DFT results

crystal & symmetry & theory & R(450 nm) [%] & R(550 nm) [%] & R(633 nm) [%] & R(650 nm) [%] \\
\hline
ScPd$_{14}$In & P4/mmm, #123 & r2SCAN meta-GGA & 58 & 60 & 65 & 66 \\
ScZrCu & I4mm, #107 & r2SCAN meta-GGA & 58 & 60 & 57 & 56 \\
Sc$_{2}$Co$_{3}$Cu & R$\bar{3}$m, #166 & r2SCAN meta-GGA & 53 & 57 & 59 & 59 \\
BaMg$_{2}$Cu & Cmcm, #63 & r2SCAN meta-GGA & 67 & 63 & 57 & 57 \\